Computed values

Pb₂Li₇ (P-3m1, #164)
functional: r2SCAN
magnetic moment per atom: 0.00 μB per atom